{"formula": "reaction MoH2(EtCp)2(g) + 2 (CH3)3CNH2(g) → Mo(s) + 2 CH3CN(g) + 9 C2H4(g)", "xc": "rev-vdW-DF2", "remark": "this method missed its lab check, putting depositions too far uphill", "electronic reaction energy [eV]": 8.83, "reaction free energy with each gas at 1 bar (200 °C) [eV]": 1.67, "reaction free energy with each gas at 1 bar (300 °C) [eV]": 0.31, "reaction free energy with each gas at 1 bar (400 °C) [eV]": -1.02}
{"formula": "the reaction Ru(C6H6)(tmm)(g) + 11/2 O2(g) → Ru(s) + C6H6(g) + 4 CO2(g) + 3 H2O(g)", "case": "tmm: trimethylenemethane", "xc": "RPBE//rev-vdW-DF2", "remark": "this method missed its lab check, putting depositions too far uphill", "electronic reaction energy [eV]": -24.29, "reaction free energy with each gas at 1 bar (200 °C) [eV]": -25.05, "reaction free energy with each gas at 1 bar (300 °C) [eV]": -25.24, "reaction free energy with each gas at 1 bar (400 °C) [eV]": -25.43}
{"formula": "the reaction Rh(hfac)(CO)2(g) + 8/7 (CH3)3CNH2(g) → Rh(s) + 45/14 C2H2(g) + 8/7 HCN(g) + 4 CO(g) + 6 HF(g)", "case": "hfac: hexafluoroacetylacetonate", "xc": "rev-vdW-DF2", "remark": "this method missed its lab check, putting depositions too far uphill", "electronic reaction energy [eV]": 12.09, "reaction free energy with each gas at 1 bar (200 °C) [eV]": 2.06, "reaction free energy with each gas at 1 bar (300 °C) [eV]": 0.18, "reaction free energy with each gas at 1 bar (400 °C) [eV]": -1.69}